Computed values

formula	space group	system	theory	remark	ΔEf [eV]
Zr3TiO8	I-42m	neutral O vacancy (3-fold site), 24-atom cell, from the pure elements	optB88-vdW	doubtful: it includes the strain energy of another functional's geometry	6.11
Cd2HgSeTe2	P3m1, #156	neutral Cd(Hg) defect, 24-atom supercell, elemental reference states	MACE-MPA-0 (machine-learned potential)	-	-0.61
ordered In0.5Ga0.5P0.75Sb0.25	Cmm2, #35	neutral Ga(Sb) defect, 32-atom supercell, elemental reference states	PET-OMat-S (machine-learned potential)	-	1.12
ordered WGe0.5Si1.5	Pm, #6	neutral Si(W) defect (next to 2 Ge and 8 Si), 24-atom supercell, elemental reference states	LDA	doubtful: it includes the strain energy of another functional's geometry	4.34
copper aluminum titanium oxide CuAlTi2O6	R3, #146	neutral V(Al) defect, 40-atom supercell, elemental reference states	PET-OMat-S+D3(BJ) (machine-learned potential)	-	6.49
ordered Si0.5Ge2.5N4	Cc, #9	neutral V(Ge) defect (site 3 of 5), 28-atom supercell, elemental reference states	r²SCAN	doubtful: it includes the strain energy of another functional's geometry	9.16
yuanjiangite (AuSn)	-	neutral B(i) defect, 32-atom supercell, Au-rich conditions	MACE-MPA-0 (machine-learned potential)	-	2.39
Hf4SnGeSi2O16	P-4m2	neutral Si-on-Hf antisite (site 3 of 3), 24-atom cell, from the pure elements	RPBE	doubtful: it includes the strain energy of another functional's geometry	5.72
gallium aluminum oxide GaAlO3	P1, #1	neutral V(O) defect (site 4 of 6), 30-atom supercell, elemental reference states	PBEsol	-	6.44
vanadium molybdenum nitride VMo3N4	P-3m1, #164	neutral Mo(V) defect, 32-atom supercell, elemental reference states	PET-OMat-S (machine-learned potential)	-	1.42
CsCl-type cesium bromide	Pm-3m, #221	neutral Li(i) defect, 32-atom supercell, Br-rich conditions	PBE	doubtful: it includes the strain energy of another functional's geometry	2.55
cubic perovskite strontium stannate	-	neutral Li(i) defect, 40-atom supercell, elemental reference states	PET-MAD-S 1.6 (machine-learned potential)	-	-0.28
ordered Ga0.5Al0.5P0.5Sb0.5	Pmm2, #25	neutral P(Ga) defect, 32-atom supercell, elemental reference states	PBEsol	-	1.65
ordered Sb2Se1.5Te1.5	P-1, #2	neutral H(i) defect, 30-atom supercell, elemental reference states	PET-MAD-S 1.6+D3(BJ) (machine-learned potential)	-	0.85
cobalt nickel boride CoNiB2	Amm2, #38	neutral V(Ni) defect, 24-atom supercell, elemental reference states	MACE-MPA-0 (machine-learned potential)	-	1.37
ordered GeS0.25Se1.75	C2, #5	neutral S(Se) defect (site 3 of 4), 36-atom supercell, elemental reference states	PBEsol	doubtful: it includes the strain energy of another functional's geometry	-0.12
Ti-Mo-Al compound Ti3MoAl8	Imm2, #44	neutral V(Ti) defect (site 1 of 3), 24-atom supercell, elemental reference states	PBEsol	-	2.00
ordered Hf0.5Ti0.5C	R-3m, #166	neutral V(C) defect, 28-atom supercell, elemental reference states	PET-OMat-S (machine-learned potential)	-	0.66
Na-Au-Sn compound Na2AuSn	F-43m, #216	neutral V(Au) defect, 32-atom supercell, elemental reference states	WC	doubtful: it includes the strain energy of another functional's geometry	1.55
NbSi2C3	P3m1	neutral Si vacancy (site 1 of 2), 24-atom cell, from the pure elements	MACE-MPA-0 (machine-learned potential)	-	5.80
HfSn2S4Se2	-	neutral Se(S) defect (site 3 of 4) in a sheet, 27-atom supercell, elemental reference states	PET-OMat-S (machine-learned potential)	-	0.15
MgPbO2	P4/nmm	neutral Mg-on-Pb antisite, 32-atom cell, from the pure elements	PBEsol	-	-2.15
zirconium titanium nitride ZrTi2N3	P-3m1, #164	neutral N(i) defect, 24-atom supercell, elemental reference states	PBEsol	-	4.27
InGaSSe	P-6m2	neutral Se-on-S antisite, 32-atom cell, from the pure elements	MACE-MPA-0+D3(BJ) (machine-learned potential)	-	0.12